First-principles data

crystal & system & theory & remark & lasting energy change (of the relaxed slab and whatever left it, at rest, over the untouched slab and the free projectile) [eV] \\
\hline
initially bare Si(100), with buckled dimers (p(2×2)), after adding 10.2 Cl per nm² & one impact of a neutral 25 eV Ar atom, incident along the normal, aimed at a point 0.1 Å from the highest atom, which is Cl, on a line that passes 0.10 Å from Cl 1.0 Å above the top and 1.68 Å from Si at the top, slab at 0 K & PBEsol on r2SCAN geometries & not checked against measurements; a longer run might end differently; one trajectory, not a mean & 3.20 \\